DFT results

The model's 39 Ti atoms bonded to six N in the electrode in a stack of TiN(001)–amorphous Al₂O₃–TiN(001) junction was studied in PBEsol on r2SCAN geometries (remark: atoms' shifts narrowly missed their lab check; one small model of the interface; the stack has a lower, rebuilt form), where its mean initial-state Ti 2p CLS relative to the average BE in the electrode interior equals -0.09 eV, its minimum initial-state Ti 2p core-level shift relative to the mean line inside the electrode equals -0.24 eV and its max. initial-state Ti 2p BE shift vs. the mean BE inside the electrode equals 0.03 eV.